{"compound": "Sr4MoVO8", "space_group": "#65", "system": "neutral O vacancy defect (next to 1 V), supercell size: 28 atoms, reference: pure elements", "method": "HSE", "remark": "doubtful: it includes the strain energy of another functional's geometry", "E_f [eV]": 5.16}
{"compound": "Hf2Pt9Bi", "space_group": "#123", "system": "neutral Pt vacancy defect (site 1 of 4), supercell size: 24 atoms, reference: pure elements", "method": "optPBE-vdW", "remark": "doubtful: it includes the strain energy of another functional's geometry", "E_f [eV]": 0.24}
{"compound": "Ga8PAs7", "space_group": "#35", "system": "neutral Ga vacancy defect (site 3 of 4), supercell size: 32 atoms, reference: pure elements", "method": "r2SCAN+SOC", "remark": "doubtful: it includes the strain energy of another functional's geometry", "E_f [eV]": 4.04}
{"compound": "InGa3P2As2", "space_group": "#115", "system": "neutral interstitial H atom, supercell size: 32 atoms, reference: pure elements", "method": "HSE", "remark": "doubtful: it includes the strain energy of another functional's geometry", "E_f [eV]": 2.04}